Simulation summary

Na₂PtS₂ (#71) by HSE12s+SOC → lowest zone-center optical phonon frequency (negative if imaginary) 85.43 1/cm
Bi₂O₃ (#167) by PBEsol → lowest zone-center optical phonon frequency (negative if imaginary) 78.53 1/cm, mean clamped-ion dielectric constant 7.258, directionally averaged long-wavelength refractive index 2.694, extraordinary minus ordinary refractive index -0.044 [measured: Bi2O3 (P21/c): refractive index = 2.45 (at 589 nm)]
Mg2TiO4 (Imma) by rigid-ion Morse (force field) → lowest zone-center optical phonon frequency (negative if imaginary) 166.3 1/cm
ordered Si₀.₂₅Sn₀.₂₅Ge₀.₅O₂ (#44) by r²SCAN → lowest zone-center optical phonon frequency (negative if imaginary) 137.7 1/cm, orientation-averaged phonon thermal conductivity at 300 K 19.26 W m⁻¹ K⁻¹, direction-averaged lattice contribution to the thermal conductivity at 300 K with every element isotopically pure 19.91 W m⁻¹ K⁻¹
L10 AuCu (#123), ε = -2.4% along [001], all other strain components zero by HSE06 → lowest zone-center optical phonon frequency (negative if imaginary) 141.9 1/cm
Na2BrCl (Cmmm) by r²SCAN → lowest zone-center optical phonon frequency (negative if imaginary) 16.13 1/cm, mean clamped-ion dielectric constant 2.093, directionally averaged long-wavelength refractive index 1.447
RbIn₂ (#74), at the lattice parameters of CsIn₂ by r²SCAN → lowest zone-center optical phonon frequency (negative if imaginary) 43.10 1/cm
Ni₅Cu (#123) by EAM (force field) → lowest zone-center optical phonon frequency (negative if imaginary) 107.1 1/cm
La₃N₂ (#166) by LDA → lowest zone-center optical phonon frequency (negative if imaginary) 65.17 1/cm
ordered K₁.₅Rb₀.₅CuSb (#6) by r²SCAN → lowest zone-center optical phonon frequency (negative if imaginary) 22.70 1/cm
ordered Cd₀.₂Zn₀.₈S₀.₂Se₀.₈ (#160) by PET-OMat-S (machine-learned potential) → lowest zone-center optical phonon frequency (negative if imaginary) 31.46 1/cm, orientation-averaged phonon thermal conductivity at 300 K 5.385 W m⁻¹ K⁻¹, κL perpendicular to c at 300 K 6.052 W m⁻¹ K⁻¹, κL along the c axis at 300 K 4.050 W m⁻¹ K⁻¹, direction-averaged lattice contribution to the thermal conductivity at 300 K with every element isotopically pure 5.534 W m⁻¹ K⁻¹
NbNi (#123), at the lattice parameters of VNi by r²SCAN → lowest zone-center optical phonon frequency (negative if imaginary) 236.9 1/cm
ZrSe₂ (#122) by PBEsol → lowest zone-center optical phonon frequency (negative if imaginary) 47.33 1/cm, mean clamped-ion dielectric constant 7.028, directionally averaged long-wavelength refractive index 2.651, extraordinary minus ordinary refractive index 0.124
Zr₂Ta₂Cu (#139) by PET-OMAD-S (machine-learned potential) → lowest zone-center optical phonon frequency (negative if imaginary) 89.43 1/cm
ordered K₂NaP₀.₅Sb₀.₅ (#187) by PET-OMat-S (machine-learned potential) → lowest zone-center optical phonon frequency (negative if imaginary) 52.22 1/cm
Gd₂O₂S (#164), at the lattice parameters of Er₂O₂S by SevenNet-0 (machine-learned potential) → lowest zone-center optical phonon frequency (negative if imaginary) 103.0 1/cm
ordered In₀.₆Ga₀.₄P₀.₂As₀.₈ (#44) by PBEsol → lowest zone-center optical phonon frequency (negative if imaginary) 42.22 1/cm
LiCu₃ (#25) by PBEsol → lowest zone-center optical phonon frequency (negative if imaginary) 98.39 1/cm, dimensionless electron–phonon coupling λel-ph 0.219, electron mean free path at 300 K 20.58 nm
ordered Hg₀.₁₂₅Zn₀.₈₇₅S₀.₇₅Se₀.₂₅ (#156) by PBEsol → lowest zone-center optical phonon frequency (negative if imaginary) 22.87 1/cm
AlB₅N₆ (#156), (0001) plane strained biaxially by +2.25% by r²SCAN → lowest zone-center optical phonon frequency (negative if imaginary) 164.8 1/cm, orientation-averaged phonon thermal conductivity at 300 K 133.8 W m⁻¹ K⁻¹, κL perpendicular to c at 300 K 167.6 W m⁻¹ K⁻¹, direction-averaged lattice contribution to the thermal conductivity at 300 K with every element isotopically pure 158.3 W m⁻¹ K⁻¹
Al₂SSe₂ (#9), at the lattice parameters of Ga₂SSe₂ by r²SCAN → lowest zone-center optical phonon frequency (negative if imaginary) 73.97 1/cm, mean clamped-ion dielectric constant 4.991, directionally averaged long-wavelength refractive index 2.234
SrCdOSe (#186) by PBEsol → lowest zone-center optical phonon frequency (negative if imaginary) 44.85 1/cm, mean clamped-ion dielectric constant 5.592, directionally averaged long-wavelength refractive index 2.365
Ag₃BiS₂Te₂ (#5) by PET-OMat-S (machine-learned potential) → lowest zone-center optical phonon frequency (negative if imaginary) 24.48 1/cm
FeSb₂ (#140), at the lattice parameters of FeBi₂ by PBEsol → lowest zone-center optical phonon frequency (negative if imaginary) 32.26 1/cm